Calculated properties

Calculations on NaCuC$_2$ (110) [P4/mmm, No. 123] (d$_{slab}$ = 13.1 Å) with HISS (remark: doubtful: it includes the strain energy of another functional's geometry) yield a surface formation energy of 0.18 J m-2.
Calculations on the (100) surface of KCuFCl2 [I4/mcm] (7.0 Å film) with SevenNet-l3i5 (machine-learned potential) yield a surface formation energy of 0.12 J m-2.
With r2SCAN, we obtain for Sn$_5$CdTeSe$_5$ [Cm, No. 8] (remark: doubtful: the cells may differ in a second way, such as a distortion that only some of them made, so their differences needn't come from the stated change) a calculated electronic band gap of 0.49 eV.
Calculations on a sheet of VTe2H [R3m] (2 layers) with HSE06+D3 yield an ionisation energy of 5.19 eV.
With r²SCAN+SOC, we obtain for HfTiNbN$_3$ (11$\bar{2}$0) [P3m1, No. 156] (d$_{slab}$ = 9.3 Å) an electronic DOS in a window of about ±0.2 eV centered on the Fermi energy of 0.451 states/eV per atom.
With HSE06, we obtain for MgLaPd2 [R-3m] a calculated electronic band gap of 0.00 eV.
Calculations on Pd$_4$Au$_3$Al [I4/mmm, No. 139] with PBEsol yield a ΔE$_f$ of -0.37 eV atom⁻¹.
With PBE0, we obtain for Cs$_2$P$_3$ [Fmmm, No. 69] a calculated electronic band gap of 2.15 eV.
With PBEsol, we obtain for Pt$_2$B (010) [Pnnm, No. 58] (d$_{slab}$ = 11.2 Å) an electron work function of 5.17 eV.
With HSE06, we obtain for the (100) surface of MgLaNO [Pca21] (8.5 Å film) an electron affinity of 1.44 eV.
Calculations on BaCu$_2$HfSe$_4$ [I222, No. 23] with LDA yield a calculated minimum vertical band gap of 1.392 eV.
Calculations on a neutral Zr-on-Sn antisite in HfZrSn2S8 [C2/m] (24-atom cell, from the pure elements) with r2SCAN yield a defect formation energy of -4.08 eV.
Calculations on substitutional Mo in Pt (on 1 of 27 sublattice sites) with TM yield an electronic DOS in a window of about ±0.4 eV centered on the Fermi energy of 1.352 states/eV per atom.
With HISS, we obtain for Ag substituting for Pb (site 1 of 2) in Pb2VO2F5 [P-1] (1 in 8) (remark: doubtful) a calculated widest band gap in the vicinity of the Fermi level of 2.509 eV.
Calculations on a Bi dopant on a Mo site (next to 6 Se) in a sheet of NbMo$_2$Se$_4$Te$_2$ (on 1 of 6 sublattice sites) with r²SCAN+rVV10 yield an electronic DOS in a window of about ±0.4 eV centered on the Fermi energy of 0.451 states/eV per atom.
With PET-OMat-S (machine-learned potential), we obtain for CoPS [Pmn21] a K$_0$ of 145 GPa.
With SCAN, we obtain for a neutral O vacancy defect (3-fold site) in Na$_2$ScCrO$_4$ [P2/m, No. 10] (supercell size: 32 atoms) a total spin magnetic moment of the cell of 12 Bohr magnetons and a maximum spin magnetic moment on a single atom of 2.912 Bohr magnetons.
Calculations on Mn$_3$Si$_4$ [I4/mmm, No. 139] with PBEsol yield a Debye temperature Θ$_D$ from the average sound velocity of 632.2 K and a DOS spin polarization near E$_F$ of -31.55 %.
With r²SCAN+rVV10, we obtain for NbPd$_2$ (110) [I4/mmm, No. 139] (d$_{slab}$ = 9.4 Å) an electronic DOS in a window of about ±0.2 eV centered on the Fermi energy of 0.710 states/eV per atom.
With r²SCAN+rVV10, we obtain for a Ca dopant on a Zn site in Zn$_2$SiO$_4$ [I$\bar{4}$2d, No. 122] (on 1 of 8 sublattice sites) a substitution energy E$_{sub}$ of -3.18 eV.
With HISS, we obtain for TaW$_2$MoAs$_6$ [Cm, No. 8] an electronic DOS in a window of about ±0.4 eV centered on the Fermi energy of 0.297 states/eV per atom.
With HSE06, we obtain for a neutral Si vacancy (site 3 of 3) in Si3CGe2 [Cm] (36-atom cell, from the pure elements) (remark: doubtful: it includes the strain energy of another functional's geometry) a defect formation energy of 3.68 eV.
With r2SCAN, we obtain for AlInCu [Ima2, No. 46] a mean separation ⟨d⟩ between indium and its 15 closest neighbors of 3.087 Å.
Calculations on ordered Cd$_{0.2}$Hg$_{0.4}$Zn$_{0.4}$Te (010) [R3m, No. 160] (d$_{slab}$ = 6.7 Å) with r2SCAN yield an electron affinity of 3.82 eV.